Simulation summary

According to r2SCAN, gallium oxide (Ga2O3) (#12) (β-Ga2O3 structure type with b < c < a and β = 104°, under (010) biaxial tension, equal in-plane strains, zero out-of-plane normal stress) (remark: past the first instability in r2SCAN) has an interatomic distance of the most elongated Ga-O neighbor pair at 8% applied biaxial strain of 2.256 Å, an interatomic distance of the most elongated Ga-O neighbor pair at 8.5% applied biaxial strain of 2.351 Å, an interatomic distance of the most elongated Ga-O neighbor pair at 9% applied biaxial strain of 2.432 Å, an interatomic distance of the most elongated Ga-O neighbor pair at 10% applied biaxial strain of 2.609 Å, an interatomic distance of the most elongated Ga-O neighbor pair at 11% applied biaxial strain of 2.780 Å and an interatomic distance of the most elongated Ga-O neighbor pair at 12% applied biaxial strain of 2.882 Å.